Relaxed structures from a DFT study of Cu on Al's site at the P core of the 30° Shockley partial in AlP (F-43m)

They can include metastable forms and reference structures, such as a clean host or a free molecule. Learned potentials proposed many of the starting structures, and made any amorphous part.

The defect in the dipole's cell (Al287CuP288, net moment 2 μB), relaxed in r2SCAN:
576
Lattice="20.7067 -18.9869 0.9243 19.6401 18.9869 -0.847 0 0 15.4947" pbc="T T T"
P 12.064 9.069 -0.371
Al 14.315 9.856 -0.256
Al 27.74 9.876 -0.3
P 16.589 5.907 -0.208
P 23.318 5.914 -0.169
Al 18.829 6.694 -0.172
Al 25.544 6.707 -0.218
P 18.812 9.067 -0.185
P 25.518 9.072 -0.224
Al 21.05 9.856 -0.177
P 14.344 12.238 -0.232
Al 16.595 13.023 -0.155
Al 23.29 13.021 -0.17
Al 23.379 3.546 -0.11
P 21.058 12.228 -0.143
P 16.659 15.399 -0.07
P 23.317 15.391 -0.094
Al 21.273 0.384 0.029
Al 18.912 16.204 -0.045
P 12.47 -0.507 0.071
Al 25.942 -2.766 0.223
Al 12.568 -2.828 0.298
P 28.295 -6.71 0.369
P 30.561 -3.48 0.367
Al 10.358 -6.067 0.456
Al 30.54 -5.881 0.458
P 10.398 -3.75 0.471
P 8.101 -6.76 0.579
Al 5.895 -2.785 0.691
Al 32.832 -2.727 0.786
P 5.929 -0.407 0.833
Al 3.777 0.428 0.927
P 39.796 -0.405 1.018
Al 37.576 0.395 1.074
P 32.994 -0.365 1.154
P 4.083 2.785 1.16
Al 6.365 3.549 1.221
P 6.418 5.924 1.322
Al 33.311 3.623 1.414
P 33.351 5.982 1.455
Al 8.687 6.668 1.481
Al 10.942 9.886 1.544
P 11.02 2.689 1.579
P 31.085 2.92 1.571
P 13.208 5.902 1.634
Al 28.882 6.763 1.604
P 28.87 9.118 1.62
P 9.235 -0.598 1.659
Al 13.252 3.522 1.695
P 26.672 5.928 1.71
Al 15.453 6.693 1.715
P 15.445 9.071 1.693
Al 17.69 9.857 1.749
Al 24.401 9.857 1.721
P 17.783 2.754 1.812
P 24.509 2.756 1.83
Al 20.018 3.539 1.832
Al 26.724 3.558 1.772
P 19.96 5.91 1.773
Al 22.193 6.698 1.767
P 22.169 9.068 1.757
P 17.709 12.233 1.783
P 24.397 12.224 1.752
Al 19.951 13.026 1.802
P 29.005 -0.422 1.865
Al 11.364 0.35 1.946
Al 24.64 0.388 1.947
P 20.004 15.4 1.885
Al 22.244 16.206 1.866
P 15.696 -0.404 2.004
P 22.422 -0.409 1.969
Al 17.919 0.388 1.97
P 18.086 -16.218 2.121
Al 20.324 -15.418 2.085
P 20.327 -3.561 2.103
Al 15.846 -2.769 2.134
Al 22.559 -2.775 2.107
P 20.39 -13.045 2.164
Al 22.634 -12.257 2.171
Al 15.941 -12.232 2.224
P 22.655 -9.883 2.2
Al 18.175 -9.083 2.205
Al 24.901 -9.1 2.241
P 18.152 -6.716 2.189
P 24.892 -6.725 2.214
Al 20.385 -5.929 2.171
P 27.095 -3.562 2.193
Al 29.332 -2.741 2.233
Al 31.062 0.645 2.166
P 15.942 -9.868 2.251
Al 13.679 -5.951 2.28
Al 27.136 -5.935 2.282
P 13.642 -3.592 2.254
Al 9.23 -2.895 2.323
P 29.409 -9.921 2.374
Al 11.468 -9.103 2.382
P 11.454 -6.747 2.416
P 31.669 -6.704 2.423
Al 6.984 -5.977 2.527
Al 33.928 -5.944 2.62
P 7 -3.617 2.582
Al 7.242 0.392 2.647
P 33.983 -3.567 2.704
Al 36.254 -2.785 2.798
P 2.741 -0.405 2.873
Al 0.532 0.402 2.92
P 36.461 -0.415 2.993
Al 34.245 0.369 3.083
P 7.538 2.719 3.146
P 34.389 2.759 3.311
Al 32.239 6.754 3.413
Al 9.831 3.444 3.455
Al 30.03 3.683 3.548
P 9.818 5.846 3.451
P 29.994 6.029 3.534
Al 12.062 6.679 3.55
P 12.065 9.072 3.504
P 25.526 9.081 3.648
Al 14.315 9.86 3.619
Al 27.752 9.885 3.572
P 14.339 12.241 3.644
P 14.398 2.746 3.68
P 27.856 2.759 3.695
Al 16.644 3.535 3.734
P 16.589 5.909 3.667
P 23.325 5.916 3.702
Al 18.831 6.696 3.703
Al 25.551 6.713 3.651
P 18.815 9.07 3.688
Al 21.053 9.861 3.696
P 21.067 12.236 3.73
Al 16.59 13.024 3.721
Al 23.303 13.031 3.704
Al 27.963 0.373 3.838
P 21.16 2.754 3.778
Al 23.383 3.546 3.759
P 16.646 15.399 3.811
P 23.359 15.407 3.777
Al 18.896 16.201 3.832
P 19.081 -0.404 3.902
P 25.745 -0.408 3.91
Al 14.53 0.384 3.92
Al 21.298 0.387 3.894
P 21.428 -16.211 4.017
Al 23.679 -15.415 4.027
Al 19.202 -2.771 4.032
P 12.277 -0.413 4.044
Al 16.974 -15.42 4.072
P 17.039 -13.044 4.146
P 23.75 -13.042 4.112
Al 19.275 -12.251 4.108
P 19.29 -9.879 4.138
Al 21.529 -9.091 4.133
P 21.513 -6.719 4.115
Al 17.034 -5.931 4.129
Al 23.754 -5.937 4.138
P 16.982 -3.564 4.066
P 23.7 -3.566 4.064
Al 25.937 -2.77 4.099
Al 26.004 -12.259 4.172
P 26.034 -9.88 4.19
Al 14.83 -9.091 4.203
P 14.81 -6.731 4.2
P 28.3 -6.705 4.239
P 30.574 -3.464 4.231
Al 12.496 -2.773 4.163
P 12.602 -9.881 4.288
Al 28.288 -9.097 4.287
Al 10.31 -5.915 4.34
Al 30.545 -5.87 4.326
P 10.261 -3.515 4.361
P 8.097 -6.738 4.452
Al 5.962 -2.79 4.56
Al 32.867 -2.757 4.645
P 6.218 -0.414 4.661
Al 3.959 0.395 4.774
Al 31.127 0.645 4.77
P 39.748 -0.409 4.908
Al 37.538 0.397 4.966
P 4.116 2.766 5.023
P 33.194 -0.429 5.053
Al 6.385 3.54 5.079
P 6.427 5.918 5.183
Al 33.34 3.631 5.274
P 33.361 5.988 5.332
Al 8.688 6.677 5.354
Al 10.942 9.892 5.417
P 10.981 2.68 5.494
P 31.134 2.901 5.462
P 13.2 5.894 5.515
Al 28.88 6.768 5.486
P 28.87 9.123 5.497
Al 13.242 3.513 5.591
Al 26.723 3.558 5.617
P 19.965 5.914 5.645
P 26.671 5.929 5.582
Al 15.451 6.689 5.591
Al 22.198 6.7 5.638
P 15.444 9.067 5.566
P 22.17 9.07 5.629
Al 17.69 9.855 5.622
Al 24.402 9.856 5.594
P 24.395 12.222 5.63
P 17.799 2.758 5.687
P 24.507 2.757 5.701
Al 20.03 3.544 5.704
P 17.712 12.231 5.654
Al 19.953 13.026 5.673
P 20.01 15.4 5.75
Al 22.249 16.21 5.728
P 15.739 -0.407 5.829
P 29.192 -0.355 5.777
Al 17.952 0.392 5.817
Al 24.63 0.389 5.83
P 22.414 -0.408 5.853
P 18.077 -16.215 5.995
Al 20.316 -15.414 5.96
P 20.387 -13.042 6.038
Al 22.63 -12.247 6.046
Al 20.387 -5.929 6.047
P 20.328 -3.56 5.983
Al 15.853 -2.772 5.99
Al 22.559 -2.775 5.983
Al 15.949 -12.228 6.099
P 15.946 -9.864 6.135
P 22.657 -9.874 6.073
Al 18.178 -9.081 6.082
Al 24.903 -9.09 6.116
P 18.153 -6.714 6.069
P 24.901 -6.713 6.087
Al 13.682 -5.944 6.134
P 13.638 -3.578 6.077
P 27.121 -3.54 6.061
Al 29.364 -2.703 6.099
Al 11.245 0.372 6.068
P 29.41 -9.915 6.245
Al 11.47 -9.106 6.224
P 11.459 -6.75 6.225
Al 27.148 -5.919 6.152
P 31.667 -6.699 6.295
Al 6.982 -5.985 6.412
Al 9.205 -2.886 6.423
Al 33.928 -5.946 6.503
P 6.981 -3.626 6.494
P 33.977 -3.568 6.597
Al 36.247 -2.781 6.683
P 2.772 -0.398 6.68
Al 7.124 0.417 6.729
Al 0.557 0.403 6.752
P 36.438 -0.408 6.908
Al 34.233 0.426 6.996
P 7.504 2.756 7.04
P 9.215 -0.578 7.102
P 34.402 2.792 7.194
P 9.809 5.868 7.328
Al 32.237 6.769 7.283
Al 9.809 3.474 7.364
Al 30.009 3.64 7.393
P 30.004 5.998 7.404
Al 12.059 6.688 7.429
P 12.066 9.079 7.376
Al 27.743 9.878 7.447
P 16.598 5.921 7.542
Al 25.546 6.707 7.523
P 25.521 9.074 7.522
Al 14.319 9.858 7.494
P 14.348 12.237 7.517
P 14.428 2.756 7.554
P 27.83 2.786 7.566
Al 23.383 3.548 7.631
Al 16.662 3.552 7.606
P 23.32 5.916 7.577
Al 18.838 6.702 7.576
P 18.816 9.074 7.562
Al 21.053 9.86 7.57
P 21.059 12.231 7.605
Al 16.599 13.022 7.594
Al 23.291 13.021 7.579
Al 28.005 0.427 7.665
P 21.159 2.755 7.654
P 16.664 15.398 7.679
P 23.315 15.392 7.654
Al 18.918 16.203 7.705
P 19.06 -0.4 7.784
P 25.792 -0.398 7.769
Al 14.694 0.399 7.778
Al 21.282 0.387 7.771
P 21.437 -16.211 7.88
Al 23.688 -15.415 7.886
P 16.965 -3.557 7.941
P 23.712 -3.558 7.936
Al 19.191 -2.767 7.906
P 12.531 -0.436 7.887
Al 16.992 -15.411 7.953
P 17.047 -13.039 8.022
P 23.753 -13.042 7.975
Al 26.008 -12.267 8.039
Al 19.281 -12.247 7.985
P 19.296 -9.876 8.013
Al 21.534 -9.087 8.009
P 21.52 -6.716 7.989
Al 17.024 -5.924 8.004
Al 23.76 -5.93 8.01
Al 12.564 -2.807 8.037
Al 25.951 -2.765 7.964
P 26.035 -9.884 8.06
Al 14.819 -9.075 8.077
P 14.791 -6.708 8.077
P 28.296 -6.704 8.112
P 30.56 -3.474 8.11
P 12.584 -9.854 8.165
Al 28.286 -9.096 8.159
Al 10.365 -6.067 8.208
Al 30.542 -5.878 8.202
P 10.402 -3.745 8.22
P 8.105 -6.756 8.326
Al 5.893 -2.789 8.443
Al 32.835 -2.756 8.525
P 5.941 -0.408 8.582
Al 3.784 0.428 8.676
P 39.812 -0.407 8.774
Al 37.599 0.397 8.829
P 33.044 -0.384 8.898
P 4.085 2.786 8.904
Al 6.365 3.552 8.971
P 6.418 5.927 9.065
Al 33.345 3.635 9.155
P 33.356 5.989 9.201
Al 8.681 6.688 9.234
P 11.024 2.716 9.345
P 31.106 2.938 9.344
Al 28.88 6.773 9.347
Al 10.943 9.889 9.294
P 9.276 -0.579 9.379
P 13.213 5.916 9.386
P 15.449 9.076 9.444
P 28.872 9.128 9.369
Al 13.263 3.539 9.46
Al 26.716 3.567 9.507
P 19.965 5.917 9.521
P 26.671 5.936 9.457
Al 15.459 6.7 9.467
Al 22.197 6.705 9.513
P 22.173 9.074 9.504
Al 17.694 9.86 9.498
Al 24.404 9.863 9.467
P 17.713 12.235 9.532
P 24.403 12.231 9.5
P 17.796 2.761 9.566
P 24.506 2.759 9.575
Al 20.027 3.547 9.579
Al 19.955 13.027 9.552
P 20.01 15.401 9.635
Al 22.25 16.207 9.619
P 22.425 -0.406 9.715
P 29.047 -0.408 9.67
Al 17.948 0.395 9.72
Al 24.643 0.392 9.686
Al 31.109 0.65 9.725
Al 20.332 -15.415 9.833
P 20.331 -3.559 9.85
P 15.738 -0.398 9.759
Al 11.394 0.392 9.783
P 18.096 -16.216 9.869
P 20.394 -13.043 9.912
Al 22.637 -12.254 9.92
P 22.658 -9.879 9.947
P 18.155 -6.714 9.936
Al 20.388 -5.927 9.917
P 27.103 -3.554 9.941
Al 15.851 -2.763 9.88
Al 22.562 -2.773 9.853
Al 15.948 -12.228 9.97
P 15.945 -9.865 9.998
Al 18.178 -9.081 9.952
Al 24.903 -9.095 9.988
P 24.896 -6.719 9.962
Al 13.676 -5.922 10.028
Al 27.142 -5.932 10.028
P 13.632 -3.552 10.002
Al 29.349 -2.756 9.991
P 29.407 -9.907 10.119
Al 11.47 -9.092 10.131
Al 9.241 -2.879 10.077
P 11.457 -6.733 10.171
P 31.67 -6.702 10.169
Al 6.99 -5.968 10.275
P 7.01 -3.606 10.329
Al 33.931 -5.951 10.369
Al 7.262 0.402 10.391
P 33.986 -3.571 10.451
Al 36.259 -2.792 10.546
P 2.755 -0.404 10.625
P 36.469 -0.42 10.743
Al 0.545 0.403 10.673
Al 34.274 0.393 10.819
P 7.542 2.729 10.884
P 34.407 2.771 11.058
Al 9.836 3.468 11.236
P 9.812 5.868 11.19
Al 32.243 6.759 11.159
Al 29.997 3.703 11.292
P 29.994 6.04 11.279
Al 12.059 6.681 11.305
P 12.066 9.075 11.252
Al 27.754 9.902 11.319
P 14.406 2.751 11.428
P 27.833 2.776 11.444
P 16.593 5.913 11.417
P 23.324 5.922 11.449
Al 25.549 6.723 11.397
P 18.818 9.073 11.437
P 25.529 9.091 11.395
Al 14.315 9.86 11.371
Al 21.056 9.864 11.445
P 14.34 12.243 11.395
P 21.159 2.757 11.526
Al 16.644 3.54 11.484
Al 23.379 3.553 11.504
Al 18.833 6.7 11.452
P 21.073 12.238 11.478
Al 16.592 13.022 11.471
Al 23.309 13.035 11.453
P 23.371 15.412 11.527
Al 21.299 0.39 11.64
Al 27.928 0.401 11.597
P 16.648 15.398 11.561
Al 18.899 16.2 11.581
P 19.087 -0.403 11.656
P 25.733 -0.41 11.657
Al 14.534 0.384 11.657
P 21.432 -16.21 11.765
Al 16.995 -15.413 11.821
Al 23.683 -15.415 11.775
P 16.982 -3.564 11.812
P 23.701 -3.565 11.812
Al 19.202 -2.77 11.778
Al 25.938 -2.774 11.848
P 17.044 -13.04 11.893
P 23.752 -13.041 11.859
Al 26.005 -12.259 11.921
Al 19.28 -12.248 11.856
P 19.292 -9.876 11.886
P 26.034 -9.879 11.937
Al 14.83 -9.085 11.946
Al 21.531 -9.089 11.881
P 14.809 -6.723 11.94
P 21.514 -6.718 11.863
Al 17.034 -5.928 11.875
Al 23.755 -5.936 11.886
Al 12.5 -2.694 11.927
P 12.301 -0.338 11.86
P 12.603 -9.877 12.035
Al 28.287 -9.097 12.038
P 28.297 -6.704 11.989
P 30.571 -3.479 11.987
Al 10.315 -5.881 12.093
Al 30.545 -5.886 12.078
P 10.273 -3.476 12.117
P 8.105 -6.721 12.201
Al 5.977 -2.779 12.315
Al 32.857 -2.776 12.387
P 6.244 -0.407 12.411
Al 3.978 0.395 12.525
P 33.146 -0.418 12.748
P 39.747 -0.409 12.655
Al 37.538 0.4 12.719
Al 31.085 0.651 12.698
P 4.117 2.766 12.77
Al 6.386 3.536 12.825
P 6.429 5.917 12.929
Al 33.352 3.633 13.019
P 33.358 5.987 13.079
Al 8.691 6.676 13.106
P 10.931 2.598 13.186
P 31.122 2.921 13.192
Al 28.873 6.778 13.233
P 28.868 9.13 13.242
Al 10.942 9.887 13.168
Al 13.167 3.459 13.319
P 13.188 5.864 13.259
P 26.665 5.939 13.328
Al 15.435 6.674 13.338
P 15.44 9.057 13.314
Al 24.405 9.864 13.342
P 17.796 2.756 13.435
P 24.495 2.76 13.447
Al 26.703 3.572 13.373
P 19.965 5.914 13.394
Al 22.197 6.703 13.387
P 22.173 9.073 13.378
Al 17.686 9.85 13.37
P 17.711 12.227 13.402
P 24.405 12.232 13.378
Al 19.953 13.024 13.421
P 29.143 -0.374 13.521
Al 20.026 3.544 13.454
P 20.012 15.399 13.498
Al 22.252 16.21 13.475
P 15.738 -0.409 13.574
P 22.4 -0.41 13.599
Al 17.945 0.39 13.568
Al 24.608 0.391 13.577
P 18.08 -16.215 13.747
Al 20.321 -15.414 13.71
P 20.325 -3.562 13.73
Al 15.846 -2.771 13.736
Al 22.555 -2.776 13.732
P 20.388 -13.042 13.786
Al 15.948 -12.228 13.846
Al 22.631 -12.248 13.794
P 22.657 -9.875 13.821
Al 18.177 -9.081 13.829
P 18.151 -6.714 13.816
P 24.9 -6.715 13.836
Al 20.384 -5.93 13.795
P 13.637 -3.581 13.817
P 27.116 -3.543 13.814
Cu 11.207 0.348 13.822
P 15.944 -9.865 13.877
Al 24.904 -9.092 13.865
Al 13.681 -5.939 13.875
Al 27.146 -5.924 13.905
Al 29.363 -2.732 13.862
P 29.409 -9.915 13.995
Al 11.469 -9.1 13.97
P 11.459 -6.745 13.97
P 31.668 -6.704 14.046
Al 6.992 -5.962 14.161
P 7.01 -3.601 14.245
Al 9.233 -2.803 14.185
Al 33.925 -5.94 14.25
P 33.969 -3.557 14.345
Al 36.242 -2.78 14.428
P 2.773 -0.398 14.423
Al 0.557 0.403 14.498
Al 7.156 0.413 14.494
P 36.401 -0.404 14.64
Al 34.186 0.427 14.759
P 7.492 2.758 14.788
P 9.267 -0.503 14.892
P 34.389 2.791 14.944
Al 32.233 6.766 15.034
Al 9.814 3.428 15.052
P 9.809 5.842 15.071
P 29.998 6.001 15.142
Al 29.991 3.644 15.154
Al 12.052 6.673 15.166
P 14.398 2.73 15.283
P 27.815 2.785 15.305
Al 16.632 3.533 15.347
Al 27.962 0.426 15.423
P 21.155 2.752 15.403
P 19.05 -0.403 15.537
P 25.758 -0.401 15.505
Al 14.617 0.364 15.497
P 21.437 -16.212 15.63
Al 23.69 -15.417 15.635
Al 16.983 -15.413 15.701
P 23.754 -13.044 15.724
Al 19.277 -12.249 15.732
P 21.517 -6.719 15.736
P 16.961 -3.558 15.689
P 23.705 -3.562 15.683
Al 19.186 -2.769 15.654
P 17.042 -13.041 15.769
Al 26.01 -12.271 15.786
P 19.293 -9.878 15.76
P 26.035 -9.889 15.809
Al 14.818 -9.081 15.822
Al 21.531 -9.09 15.756
P 14.791 -6.716 15.817
Al 17.021 -5.926 15.751
Al 23.757 -5.934 15.759
P 12.583 -9.858 15.908
Al 28.287 -9.102 15.91
